Calculated properties

PBEsol predicts that the (100) surface of HfCuSiAs [P4/nmm] (5.4 Å film) has a density of states within about 0.2 eV of the Fermi level of 0.625 states/eV per atom.